Computed values

We ran mBEEF on F substituting for N in V3Ga2N (P4132) (1 in 4) (remark: doubtful: it includes the strain energy of another functional's geometry) and found that its substitution energy is 1.07 eV.
When an I atom occupying a Se lattice site in rhombohedral AgCu$_{8}$Se$_{6}$ (No. 148) (site fraction 1/12) is calculated with DFT-PBEsol (remark: doubtful: the cells may differ in a second way, such as a distortion that only some of them made, so their differences needn't come from the stated change), the substitution energy is -0.13 eV.
We ran DFT-HSE06 on an Al atom occupying a Ni lattice site in tetragonal MnNiN$_{2}$ (No. 122) (site fraction 1/8) (remark: doubtful: the cells may differ in a second way, such as a distortion that only some of them made, so their differences needn't come from the stated change) and found that its substitution energy is -3.49 eV.
We ran N12 on Te substituting for As (site 1 of 5) in In5GaAs5Sb (Cm) (1 in 15) (remark: doubtful) and found that its substitution energy is 0.22 eV.
When In substituting for Cu in L10 AuCu (P4/mmm) (1 in 16) is calculated with BEEF-vdW (remark: doubtful: it includes the strain energy of another functional's geometry), the substitution energy is -0.02 eV.
We ran DFT-r2SCAN on a Ge atom occupying an As lattice site in monoclinic Sc$_{4}$AsS$_{2}$ (No. 11) (site fraction 1/4) and found that its substitution energy is 0.94 eV.
We ran vdW-DF3-opt1 on a S atom occupying an As lattice site in hexagonal Sr$_{5}$As$_{3}$H (No. 193) (site fraction 1/12) (remark: doubtful: it includes the strain energy of another functional's geometry) and found that its substitution energy is -0.68 eV.
When a Ga atom occupying a Pb lattice site in rhombohedral Rb$_{4}$PbBr$_{6}$ (No. 167) (site fraction 1/4) is calculated with DFT-PBEsol, the substitution energy is 1.16 eV.
When a Ga atom occupying an Al lattice site in tetragonal YAlGe (No. 139) (site fraction 1/10) is calculated with DFT-HSE06, the substitution energy is 0.15 eV.
When Ni substituting for Hg in cinnabar-type HgSe (P3221) (1 in 12) is calculated with DFT-HSE06 (remark: doubtful: it includes the strain energy of another functional's geometry), the substitution energy is 0.77 eV.
When a Cu atom occupying a Ni lattice site (site 2 of 7) in monoclinic CoNi$_{7}$Ge$_{4}$ (No. 6) (site fraction 1/14) is calculated with AM05 (remark: doubtful: it includes the strain energy of another functional's geometry), the substitution energy is 0.74 eV.
We ran DFT-r2SCAN on a Na atom occupying a Ge lattice site in rhombohedral GeBi$_{2}$Te$_{4}$ (No. 166) (site fraction 1/4) (remark: doubtful: it includes the strain energy of another functional's geometry) and found that its substitution energy is -1.42 eV.
We ran PET-OMat-S (machine-learned potential) on an In atom occupying a Si lattice site in trigonal Mg$_{2}$SiO$_{4}$ (No. 164) (site fraction 1/6) and found that its substitution energy is 6.24 eV.
When Au substituting for Ag in AgAlO2 (P63/mmc) (1 in 8) is calculated with optB86b-vdW (remark: doubtful: it includes the strain energy of another functional's geometry), the substitution energy is 0.18 eV.
When Li substituting for Cu (site 3 of 3) in TiCu3Zn4 (P4/mmm) (1 in 12) is calculated with PET-OMat-S (machine-learned potential), the substitution energy is -0.52 eV.
When a Sn atom occupying an Al lattice site in cubic HfPdAgAl (No. 216) (site fraction 1/8) is calculated with DFT-HSE06, the substitution energy is 0.23 eV.
We ran DFT-HSE06 on a Ge atom occupying a P lattice site (site 4 of 8) in monoclinic Ga$_{5}$Al$_{3}$P$_{8}$ (No. 8) (site fraction 1/16) (remark: doubtful: it includes the strain energy of another functional's geometry) and found that its substitution energy is 2.20 eV.
When P substituting for O (site 2 of 4) in CaTe3O8 (C2/c) (1 in 16) is calculated with DFT-PBEsol, the substitution energy is 3.93 eV.
We ran DFT-HSE06 on a Re atom occupying a Mo lattice site in cubic MoNi$_{5}$ (No. 216) (site fraction 1/4) (remark: doubtful: it includes the strain energy of another functional's geometry) and found that its substitution energy is 0.92 eV.
When a Cr atom occupying a Ge lattice site (6-fold site) in post-titanite CaGe$_{2}$O$_{5}$ (site fraction 1/8) is calculated with DFT-HSE06, the substitution energy is -0.56 eV.
When a Cl atom occupying a Se lattice site (6-fold site) in trigonal Nb$_{6}$SnSe$_{8}$ (No. 147) (site fraction 1/16) is calculated with MACE-MPA-0 (machine-learned potential), the substitution energy is 0.67 eV.
We ran DFT (LDA) on an Y atom occupying a La lattice site (18-fold site) in tetragonal La$_{2}$CoPd$_{3}$Ge$_{4}$ (No. 99) (site fraction 1/8) (remark: doubtful: it includes the strain energy of another functional's geometry) and found that its substitution energy is 0.02 eV.
We ran DFT-PBEsol on a Ba atom occupying a Sr lattice site (site 1 of 2) in alpha-SrSiO$_{3}$ (site fraction 1/6) and found that its substitution energy is 0.21 eV.
We ran DFT-HSE06 on a Sb atom occupying a Ge lattice site in tetragonal YPdZnGe$_{2}$ (No. 119) (site fraction 1/10) (remark: doubtful) and found that its substitution energy is 0.52 eV.